compound & symmetry & system & method & remark & result & observed \\
\hline
PtHg$_2$ & #123 & [110] axis strained by +3%, remaining dimensions unchanged & DFT-PBEsol & doubtful & energy relative to the unstrained cell 6.356 meV/atom & - \\
CoNiSi4 & R-3m & -0.75% uniaxial strain along [0001] & GFN1-xTB (tight binding) & - & energy relative to the unstrained cell 0.297 meV/atom; uniaxial stress, positive in tension -0.965 GPa & - \\
CdZnGe$_2$O$_4$ & #8 & - & DFT-PBE & - & hole mass (harmonic mean over directions) 0.775 m_e & - \\
rhombohedral barium titanate & - & (0001) plane strained biaxially by -1.6% & hybrid DFT (HSE06) & - & calculated band gap 3.9 eV & unstrained BaTiO3 (perovskite, P4mm): band gap = 3.3 eV (approximate) \\